crystal; space group; method; result
C₈H₈K₂O₈Zn; C2/c; r2SCAN+rVV10; "average Bader charge of K 0.89 e; average Bader charge of Zn 1.37 e; average Bader charge of H 0.05 e; average Bader charge of C 0.85 e; average Bader charge of O -1.29 e"
FrAuGa; Cmce; DFT (r2SCAN); "average Bader charge of Fr 0.72 e; average Bader charge of Au -0.91 e; average Bader charge of Ga 0.19 e"
Cs₂Li₂NiF₆; C2/m; r2SCAN+U; "average Bader charge of Cs 0.90 e; average Bader charge of Li 0.91 e; average Bader charge of Ni 1.50 e; average Bader charge of F -0.85 e"
CaLa₁₄Sc; P4/mmm; DFT (r2SCAN); "average Bader charge of Ca 1.00 e; average Bader charge of La -0.05 e; average Bader charge of Sc -0.34 e"
Ta₆NbW₅; Immm; DFT (r2SCAN); "average Bader charge of Ta 0.59 e; average Bader charge of Nb 0.32 e; average Bader charge of W -0.77 e"
Hf₄Rh₇Si₆; Im-3m; DFT (r2SCAN); "average Bader charge of Hf 1.83 e; average Bader charge of Rh -1.09 e; average Bader charge of Si 0.05 e"
MgHf₂Zr₂; Cmcm; DFT (r2SCAN); "average Bader charge of Mg 1.33 e; average Bader charge of Hf -0.40 e; average Bader charge of Zr -0.26 e"
Ca₂SnO₄; Pccn; DFT (r2SCAN); "average Bader charge of Ca 1.59 e; average Bader charge of Sn 2.55 e; average Bader charge of O -1.43 e"